Computed values

adsorption system of Cl2 on hydroxylated ZrO2(-111) (monoclinic phase), 4.5 bridging OH nm^-2, coverage 0.75 per nm², reacted: split into Cl (on Zr) and OHCl (with OH from the surface, on Zr), 1 Cl-Cl bond opened by rev-vdW-DF2//r²SCAN+rVV10 (remark: not checked against measurements; other products may be lower) -> reactive adsorption energy from the gas (negative if exothermic) -0.80 eV
clean C54-TiSi2(001), Hf atom (bonded to 4 I, and to 2 Si and 2 Ti of the surface) of intact adsorbed HfI4, surface concentration Γ = 0.64 nm⁻² by RPBE ΔSCF on r²SCAN+rVV10 geometries (remark: not checked against measurements; the thin slab distorts; the surface is metastable, as it has a lower form; less sure for a transition metal in a compound) -> ΔEB(Hf 4f7/2) relative to Hf bound to 4 I in HfI4(g), with the adsorbate-free work function φ added to the Fermi-referenced EB -4.19 eV